Calculated properties

We ran r2SCAN with HSE06 band edges on a N antisite on the Al site (N<sub>Al</sub>) in In<sub>2</sub>AlN<sub>3</sub> in Cmc2<sub>1</sub> (remark: further charges may be stable) and found that its transition level above valence band (+2/+1) is 0.88 eV and its transition level below conduction band (+2/+1) is 1.18 eV.
When a S vacancy (V<sub>S</sub>) in platinum disulfide (PtS<sub>2</sub>) in R-3m is calculated with r2SCAN+rVV10 with HSE06 band edges (remark: further charges may be stable), the unpaired electrons (charge +1) is 1, the unpaired electrons (charge 0) is 0.00 and the unpaired electrons (charge -1) is 1.